Computed values

With r2SCAN meta-GGA, we obtain for Pt migration by the vacancy mechanism in TiAlN2 (space group I41/amd) (an ordered alloy, on N's site, paired with a vacancy of N) a Bader charge of Pt (at the transition state) of -1.64 e, a magnetic moment of Pt (at the transition state) of 0.0 μB, a relaxation volume (at the transition state) of 21.1 Å³, a shortest Pt-Al distance (at the transition state) of 2.28 Å, a shortest Pt-Ti distance (at the transition state) of 2.35 Å and a shortest Pt-N distance (at the transition state) of 2.65 Å. With HSE06 hybrid DFT, we obtain for sulfur vacancy in free-standing single-layer 2H-WS2 (remark: not checked against measurements) a formation energy when neutral (from α-S) of 3.06 eV, a formation energy when neutral (W-rich) of 1.68 eV and a formation energy when neutral (S-rich) of 3.06 eV. Calculations on the reaction H(g) + H* → H2(g) (abstraction by a radical) at a surface Si atom on H-terminated 4H-SiC(0001) (slab model with a 0.98 nm² lateral cell) with rev-vdW-DF2//r²SCAN+rVV10 (remark: r2SCAN+rVV10 missed its lab check on barriers; no saddle was found) yield an overall barrier (largest rise from any state to a later one, desorption included) of 0.04 eV. Calculations on gaseous Sn(nacnac)2 (nacnac: N,N'-dimethyl-2,4-pentanediiminato) with PBE0-D3(BJ) yield a dipole moment of 1.80 D, a HOMO energy of -5.22 eV, a theoretical HOMO-LUMO gap of 4.66 eV, a zero-point energy of 1017.2 kJ/mol, a standard entropy at 298 K of 651 J/(mol K) and a harmonic wavenumber of the strongest infrared band of 1546 cm-1. With ωB97M-V//ωB97X-D3(BJ), we obtain for the gas-phase ion-pair formation e⁻ + Ru(NMe2)3 → Ru(NMe2)2⁺ + NMe2⁻ + e⁻ (remark: not checked against measurements) a thermochemical threshold energy at 0 K of 8.89 eV. Calculations on an Al atom (bonded to 2 C and Cl, and to O of the surface) of intact adsorbed AlMe2Cl on hydroxylated monoclinic HfO2(-111), with 2.3 terminal OH and 2.3 bridging OH per nm² (coverage 0.76 per nm²) with HSE06 ΔSCF on r²SCAN+rVV10 geometries (remark: not checked against measurements) yield a core-level Al 2p3/2 binding-energy shift (relative to Al bonded to 2 C and Cl in gaseous AlMe2Cl) of -2.34 eV. Calculations on an intermediate of the gas-phase reaction HfCpCl3 + Si(NH2)4 → Hf(NH2)Cl3 + Si(NH2)3(cyclo[CHCHCHCHCH]) (singlet, with both the old and the new bonds; second reactant: a molecular model of an amino group; surface modeled: silicon nitride) with ωB97X-D3(BJ) yield an entropy at 298 K and 1 bar relative to the separated reactants of -203.9 J/(mol K), a Hf-N distance (additional bond between the two reactants) of 2.29 Å, a Hf-N Mayer bond order (additional bond between the two reactants) of 0.55 and a total Hirshfeld charge on the first reactant's atoms of -0.07 e. With DFT (PBEsol), we obtain for Ce-doped Pca21 ZrO2, 12.5% of cation sites, with (100)-layered dopants occupying adjacent cation planes in sequence (unstressed, Zr28Ce4O64 simulation cell, polarization switching of 32 f.u. along the lowest unconstrained path identified) (remark: not checked against measurements) a switching barrier of 19.1 meV per formula unit. With PBE0-D3(BJ)/SMD//B3LYP-D4, we obtain for Ge–Ge bond scission in GeH2(GeH3)-GeH3 (Ge cluster model) by aqueous HF2⁻ in the presence of NH4⁺ (3 more waters included explicitly, 1 mol dm⁻³ etchant with its components already associated, proceeds directly with no adduct) (remark: this method missed its lab check; the change with temperature is unreliable; ωB97M-V's barriers for Ge and SiGe are far above those from measured etch rates) a log10 of the Eyring rate per bond in s⁻¹ (80 °C, 1 mol/L of preassociated etchant) of -11.9. With ωB97X-D3(BJ), we obtain for gaseous Si(OCH3)3(CH2CH2CH3) a dipole moment of 1.36 D. With r²SCAN+rVV10, we obtain for a surface Si atom (bonded to F and 3 Si, and to N of the adsorbate; 1.2 Å below the adsorbate-free surface's top heavy atom) beside intact adsorbed pyridine on dimerized Si(100) (2×1) with a monolayer of F, one on each dimer atom (θ = 0.85 nm⁻²) (remark: at best metastable, as a reacted form is lower) a bond length Si-F of 1.70 Å, a shortest bond length Si-Si of 2.39 Å, a longest bond length Si-Si of 2.53 Å and a bond length Si-N (to the adsorbate) of 1.93 Å. Calculations on rutile-phase TiO2 containing 1 Sc and 1 P in place of Ti atoms per 8 formula units (lowest-energy configuration found, relaxed at zero stress, space group Cm, ideal rutile axes a ≤ b, single domain, clamped, 0 K) with DFT (PBEsol) (remark: the same calculation in r2SCAN+rVV10 missed its lab check; a very soft mode makes the permittivity uncertain along one axis; the cell is polar, so this may be a frozen ferroelectric's response; undoped rutile TiO2 comes out much too soft) yield a lowest principal static permittivity of 83.6, a middle principal static permittivity of 131 and a highest principal static permittivity of 193. Calculations on the breaking of the germanium-germanium bond in GeH(GeH3)F-GeH3 (a molecular model of germanium) by the HF2⁻ ion in water (3 additional explicit H₂O, etchant at 1 mol L⁻¹, associative reaction path) with ωB97M-V/C-PCM//B3LYP-D4 (remark: this method missed its lab check; ωB97M-V's barriers for Ge and SiGe are far above those from measured etch rates) yield a Gibbs energy barrier at 25 °C (largest rise from the reactants or any minimum reached first) of 149.5 kJ/mol and a log10 of the Eyring rate per bond in s⁻¹ (25 °C, 1 mol/L of etchant) of -13.4. With r2SCAN meta-GGA, we obtain for Pca2₁ Hf0.5Zr0.5O2 with 3.12% Zn on cation sites, compensated by vacancies on 1.56% of O sites ((001) film, equibiaxial strain 0%, one SQS realization, cell contents Zr16Hf15ZnO63) (remark: not checked against measurements) a mean static permittivity (at fixed strain) of 23.7, a static permittivity normal to the film (at fixed strain) of 25.5, a mean optical permittivity of 4.83, a static permittivity along the long axis a (at fixed strain) of 20.3, a static permittivity along b (at fixed strain) of 25.3 and a static permittivity along the polar axis c (at fixed strain) of 25.5. With DFT (PBEsol), we obtain for B substituting for Si at the coincidence interface of Si-terminated CoSi2(111) with N-terminated WC-type TaN(0001) (one solute atom per 0.86 nm², matched at 7:12 surface cells, rotated by 10.9°, TaN strained by -2.2% and -2.2%) (remark: the same calculation in r2SCAN missed its lab check; an idealized interface, with no sites tried inside the TaN; a lower structure may exist; the clean interface may be only metastable; the conductor would break within itself first; the fracture surfaces are metastable) a Rice-Wang change in the work of separation per solute atom (negative if embrittling) (solute on the CoSi2 fracture surface) of 0.44 eV. Calculations on an inhibitor layer of benzoic acid (bound by PhCOOH → C7H5O2* + ½ H2) on clean Cu(111) surface (1.48 nm² of surface per supercell) with optB88-vdW//r²SCAN+rVV10 (remark: r2SCAN+rVV10 missed its lab check on layers' densities and losses) yield a reaction energy per added molecule (from 0 to 0.7 per nm²) of -0.77 eV, a reaction energy per added molecule (from 0.7 to 1.3 per nm²) of -0.98 eV, a reaction energy per added molecule (from 1.3 to 2 per nm²) of -1.03 eV, a reaction energy per added molecule (from 2 to 2.7 per nm²) of -1.15 eV, a reaction energy per added molecule (from 2.7 to 3.4 per nm²) of -1.19 eV and a reaction energy per added molecule (from 3.4 to 4 per nm²) of -1.47 eV. Calculations on CH2CHCH2(a) → CH2CH(a) + CH2(a), CoSi(100), Co/Si termination with harmonic transition-state theory on RPBE//rev-vdW-DF2 (remark: the barrier may be too low, as DFT didn't follow the whole path) yield a log10 of the forward rate constant in s⁻¹ (200 °C) of 1.1, a log10 of the forward rate constant in s⁻¹ (300 °C) of 3.2, a log10 of the forward rate constant in s⁻¹ (400 °C) of 4.7 and a log10 of the backward rate constant in s⁻¹ (300 °C, per site at unit coverages) of 6.5. Calculations on the reaction APTES → C9H22NO3Si* + H* (by N-H scission; APTES = (3-aminopropyl)triethoxysilane) on amorphous Al2O3 film surface with an areal OH density of 7.2/nm² (1.11 nm² of surface per supercell) with r²SCAN+rVV10 (remark: crowded by its periodic images; one patch of a glass that a learned potential made; the slab has a lower form) yield a Bader charge of the reacting Al atom at the transition state of 2.58 e, a Bader charge of the reacting O atom at the transition state of -1.56 e, a Bader charge of the reacting N atom at the transition state of -1.44 e and a Bader charge of the reacting H atom at the transition state of 0.62 e. With scalar-relativistic LDA, we obtain for an isolated neutral Zr–Te atom pair (collision: head-on, energy: CM frame, electronic state: lowest found) (remark: not checked against measurements) a distance of closest approach (at 1 eV) of 1.923 Å, a distance of closest approach (at 3 eV) of 1.870 Å, a distance of closest approach (at 10 eV) of 1.736 Å, a distance of closest approach (at 30 eV) of 1.526 Å, a distance of closest approach (at 100 eV) of 1.229 Å and a distance of closest approach (at 300 eV) of 0.953 Å. Calculations on H2S on the pristine SrO-terminated (001) surface of tetragonal SrTiO3 (molecularly adsorbed at 0.83 per nm²) with ωB97M-V//r²SCAN+rVV10 (remark: not checked against measurements; the real surface's reconstruction is left out; at best metastable, as a reacted form is lower in r2SCAN+rVV10) yield an adsorption energy (negative if bound) of -0.44 eV. With LAK, we obtain for Tl-1212 CaCu2O7Sr2Tl (r2SCAN-optimized geometry) a mean Fermi velocity of 4.99 ×10⁵ m/s. With B3LYP-D4/C-PCM with no outer waters, we obtain for aqueous [Zr(O2)(OH)3(H2O)]⁻ (roughly trigonal prismatic, singlet, ligand bound by 2 O; ligand, in any protonation state: peroxide) a highest harmonic wavenumber of 3834 cm-1. Calculations on C on O's site in a stack of amorphous HfO2 between Ti3AlC(001) electrodes (in the electrode's outer plane at interface 1, at a site bonded to 1 Al + 2 Hf, 7.2×10¹³ per cm²) with DFT (PBEsol) (remark: one site in one model; the defect moves or rebonds away from this site; includes a wider rearrangement of the stack; not checked against measurements) yield a formation energy at the electrode's Fermi level (against graphite and O2 molecules) of 4.36 eV. With PBE0-D3(BJ)//ωB97X-D3(BJ), we obtain for the gas-phase dissociative ionization e⁻ + CuF(dmap) → Cu(dmap)⁺ + F + 2 e⁻ (dmap: 1-dimethylamino-2-propoxo) (remark: not checked against measurements) a thermochemical threshold energy at 0 K of 11.38 eV. Calculations on the gas-phase dissociative electron attachment e⁻ + ZnEtPh → ZnEt⁻ + Ph with PBE0-D3(BJ)//ωB97X-D3(BJ) (remark: not checked against measurements) yield a thermochemical threshold energy at 0 K of 2.62 eV. With rev-vdW-DF2, we obtain for CCHC(O)CCHC on Mo(110) a net Bader charge on the adsorbate of -2.75 e, a work function change on adsorption (one adsorbate per 1.12 nm²) of -0.05 eV and a highest harmonic wavenumber of the adsorbate of 3045 cm-1. Calculations on a Ga atom (bonded to 4 O; 3.51 Å from the defect) at an O vacancy holding one H (charge -1; as H on metal; the missing O was bonded to 1 Ga and 2 Zn; nearest metals Ga at 1.8 Å, Zn at 2.1 Å, Zn at 2.6 Å, In at 2.9 Å and Ga at 3.1 Å) in amorphous InGaZnO4 of low density (5.53 g/cm³) with LAK on r²SCAN geometries (remark: such values missed their lab check; a learned potential made the glass; the structure isn't a minimum in HSE06; it may ionize in a larger cell; metals trap two of the electrons, and in HSE06 such forms are almost never as stable as charge +1; includes a lasting rearrangement of the glass) yield a quadrupole coupling C_Q of ⁷¹Ga of -20.4 MHz. Calculations on gaseous Ga(OEt)2⁺ (cation of: diethoxogallium) with ωB97M-V//ωB97X-D3(BJ) yield a ground-state spin multiplicity of 1. Calculations on dissociation of adsorbed SiClF2 into SiClF* and F* on Si-terminated TaSi2(10-12) with harmonic transition-state theory on rev-vdW-DF2 (remark: this method missed its lab check on barriers; a lower minimum than the products' lies just after the saddle) yield a log10 of the backward rate constant in s⁻¹ (300 °C, per site at unit coverages) of 13.1. Calculations on W substitution for Ni at the (110) TB in MnP-type NiSi (substitutional at a Ni site 2.9 Å from the GB plane, one solute per 0.68 nm²) with r2SCAN meta-GGA (remark: not checked against measurements) yield a segregation energy from a substitutional site in bulk NiSi (negative if bound) of -0.25 eV. With r²SCAN+rVV10, we obtain for 3-atom molybdenum nucleus on α-cristobalite SiO2(101) bearing 4.9 single (non-geminal) silanols per nm² (remark: this method missed its lab check; reactions weren't searched for, so a lower one may exist) an energy of a form that breaks surface bonds, relative to the lowest intact form of -2.27 eV. Calculations on an O atom (bonded to 1 In and 2 Ga; 3.24 Å from the defect) at interstitial H (charge -1; as a hydroxyl; nearest metals Ga at 2.6 Å, In at 2.6 Å, Ga at 2.6 Å, In at 2.7 Å and Ga at 3.1 Å) in a-InGaZnO (In:Ga:Zn = 2:2:1) with r2SCAN meta-GGA (remark: not checked against measurements; a learned potential made the glass; it may ionize in a larger cell; metals trap two of the electrons, and in HSE06 such forms are almost never as stable as charge +1; without the cell's charged background, about 0.2 eV higher per unit of positive charge; with the core hole its sign may differ) yield an initial-state O 1s binding-energy shift (relative to its element's mean in the defect-free film) of 0.63 eV and an initial-state O 1s binding-energy shift (relative to the same atom without the defect) of 0.10 eV.